Computed values

## GeTe2 in I-42d, tetragonal
r²SCAN+rVV10 results
distance to the next valence band: 0.24 eV